When Ag2HBr (P4/nmm) is calculated with PET-MAD-S 1.6 (machine-learned potential) (remark: doubtful: it relaxed to a cell whose proportions differ from the given one's by over 8%), the lowest optical phonon at the zone centre (negative if imaginary) is -430.7 cm⁻¹.
We ran PET-OMat-S (machine-learned potential) on Al3As2Sb (P3m1) (remark: without LO-TO splitting) and found that its top optical phonon is 356 cm⁻¹.
We ran DFT-PBEsol on a 2D sheet of ordered Sn0.5Ge0.5Se and found that its lattice constant a is 4.072 Å, its lattice constant b is 4.233 Å, its mean distance to the nearest neighbour is 2.600 Å, its height between the outermost atoms is 2.672 Å, its shortest distance from Se to its first shell of neighbours is 2.518 Å and its longest distance from Se to its first shell of neighbours is 3.042 Å.
When Ti2PbCaO6 (P4mm) is calculated with MACE-MPA-0 (machine-learned potential), the energy relative to the I4mm structure is 0.47 meV/atom.
We ran DFT-r2SCAN on TaTiSi4 (F222) and found that its density of states within about 0.2 eV of the Fermi level is 0.247 states/eV per atom.
When TaCrSr4O8 (Cmmm) is calculated with PBE+U, the largest spin moment on one atom is 2.870 μB.
When ordered Ta0.5Nb0.5Co2 (P-6m2) is calculated with DFT-PBEsol, the energy of formation is -0.20 eV per atom.
We ran SevenNet-l3i5+D3(BJ) (machine-learned potential) on ordered Si0.5Ge0.5O2 (P1) (P1 configuration, 50% heteroatomic pairs) and found that its energy relative to the P21 order is -14.20 meV/atom.